crystal & symmetry & system & theory & remark & ionization potential [eV] \\
\hline
GaSiO3 & P-31m & (11-20) surface, 9.4 Å film & WC & - & 7.3 \\
ordered Ga$_{0.2}$Al$_{0.8}$N & I-4 & (1 0 0) facet, 7.0 Å film & HSEsol & - & 6.5 \\
Cs$_2$AgNbS$_4$ & Fddd & (0 1 0) facet, 14.1 Å film & DFT (r2SCAN) & - & 4.8 \\
Cs$_2$ZnSnTe$_4$ & I-42m & (1 0 0) facet, 9.0 Å film & DFT (PBEsol) & - & 5.1 \\
ordered Sc$_{0.4}$In$_{0.6}$N & R3m & (11-20) facet, 7.0 Å film & DFT (PBEsol) & - & 4.6 \\
BaSrCdAs2 & Cmc21 & (010) surface, 8.7 Å film & DFT (PBEsol) & - & 2.7 \\
InGaP2 & R-3m & (11-20) surface, 9.9 Å film & vdW-DF3-opt2 & - & 5.0 \\
SnZnGe2O6 & C2/c & (001) surface, 10.6 Å film & HISS & - & 6.8 \\
BeZn2Te3 & Imm2 & (100) surface, 6.3 Å film & MS0 & - & 5.5 \\
gallium tantalate & Pna2$_1$ & (1 0 0) facet, 8.4 Å film & TM & - & 7.1 \\
BaMnAs$_2$O$_8$ & C2/m & (1 0 0) facet, 4.0 Å film & DFT (r2SCAN) & not the ground state & 6.5 \\
Mg$_2$AgInS$_4$ & Cm & (0 1 0) facet, 4.1 Å film & r2SCAN+D4 & - & 6.2 \\
scandium antimonide & P6$_3$/mmc & (11-20) facet, 4.1 Å film & hybrid DFT (HSE06) & doubtful: this k-mesh is coarse for a metal & 6.1 \\
B$_5$P$_2$AsSb$_2$ & R3m & (11-20) facet, 6.9 Å film & DFT (PBEsol) & - & 5.1 \\
ordered W$_{0.5}$Mo$_{0.5}$O$_3$ & Pm & two-dimensional (2D) nanosheet, 2 layers & DFT (LDA) & doubtful & 8.0 \\
LaScNiS3 & P21/m & (010) surface, 7.5 Å film & hybrid DFT (HSE06) & - & 4.4 \\
rubidium calcium chloride & R3c & (11-20) facet, 15.1 Å film & hybrid DFT (HSE06) & - & 8.0 \\
Ga$_5$N$_2$As$_2$Sb & R3m & (11-20) facet, 7.4 Å film & r2SCAN+D3(BJ) & - & 5.1 \\
RbCa$_2$Cl$_5$ & Immm & (1 0 0) facet, 10.5 Å film & DFT (r2SCAN) & - & 6.6 \\
SrZnAsF & - & (100) film, about 8 Å thick, with P for the outermost As & hybrid DFT (HSE06) & - & 4.0 \\
NaAlP$_2$Se$_6$ & - & two-dimensional (2D) nanosheet & hybrid DFT (HSE06) & - & 6.8 \\
K2SnBr4 & C2/m & (100) surface, 6.2 Å film & DFT (PBEsol) & - & 4.9 \\
TaOI$_2$ & C2/m & two-dimensional (2D) nanosheet, 1 layer & HSE06+D3 & - & 5.7 \\
Li4CaSb2 & R-3m & (10-11) surface, 7.9 Å film & r2SCAN+rVV10 & - & 2.7 \\
LiCdInSe$_3$ & Cm & (0 1 0) facet, 8.4 Å film & vdW-DF-C09 & - & 6.0 \\
GaAlSe3 & - & Ge substituting for Ga in a sheet, 1 in 6 & hybrid DFT (HSE06) & doubtful & 5.6 \\
VSe2 & P-6m2 & sheet, 1 layer & r2SCAN+SOC & - & 5.8 \\
Zr$_2$Sn$_3$S$_7$Se$_3$ & Cm & two-dimensional (2D) nanosheet, 1 layer & r2SCAN+rVV10 & - & 6.5 \\
KGeVCl$_6$ & P312 & (11-20) facet, 6.5 Å film & DFT (r2SCAN) & - & 6.2 \\
Ga$_5$AlN$_3$As$_3$ & P31m & (10-10) facet, 10.7 Å film & vdW-DF-cx & - & 4.5 \\
CrPS$_3$Te & - & Zn$_\text{Cr}$ in a sheet, 1 in 6 & MGGAC & - & 6.4 \\
MgPbSnSe$_3$ & P3m1 & (11-20) facet, 6.2 Å film & TASK & - & 4.5 \\